1. monoclinic hafnia [P2_1/c, No. 14], Cr replacing Hf: DD-RSH-CAM nearest-neighbor Cr-O distance (charge state -2) 1.98 angstrom, Cr off-site displacement, q = -2 0.48 angstrom